DFT results

[r2SCAN+rVV10] clean AlAs(001)-c(4×4)β, reaction Si2H6(g) → SiH3* + SiH3* (dissociative adsorption) at the two atoms of one dimer (bare As and bare As), the dimer is the middle one of its block, 1.28 nm² cell: Si-As distance at the transition state (a bond that the reaction forms, shorter of two) = 2.46 Å, Si-As distance at the transition state (a bond that the reaction forms, longer of two) = 2.88 Å, Si-Si distance at the transition state (a bond that the reaction breaks) = 2.82 Å, lower limit on νi of the TS imaginary mode = 242 cm-1